Calculated properties

| crystal | space group | functional | calculated band gap [eV] |
|---|---|---|---|
| calcium dioxide | I4₁/acd, tetragonal | r²SCAN | 3.79 |
| RbAu₃Se₂ | P3̄m1, trigonal | HSE06 | 2.61 |
| CsCu2ICl2 | P21/m | HSEsol | 3.50 |
| LiBrO₃ | Pnma, orthorhombic | HSE06 | 5.78 |
| CsKAgSb | Pbcm | HSE06 | 1.80 |
| NaAlS₂ | R3̄m, rhombohedral | r2SCANh | 3.72 |
| Cs₄Sb₂I₃Cl₉ | Cm, monoclinic | HSEsol | 1.06 |
| Li₇Ag₅Se₆ | P4̄m2, tetragonal | HSE06 | 1.83 |
| cobaltic sulfide | R3̄c, rhombohedral | HSE06 | 0.74 |
| RaCdSiTe₄ | P2, monoclinic | HSE06+D3 | 1.39 |
| Ba₂ThHfO₆ | C2/m, monoclinic | HSE06 | 5.60 |
| BaCdO₂ | Pnma, orthorhombic | DD-r2SCANH with spin-orbit coupling | 3.00 |
| Tl₃SbTe₄ | I4̄3m, cubic | HSE06 | 0.11 |
| yttrium triiodide | R3̄, rhombohedral | HSE06+D3 | 3.47 |
| LaPtAs | P6₃/mmc, hexagonal | r2SCANh | 0.00 |
| SrIrPt | Imma, orthorhombic | r²SCAN | 0.00 |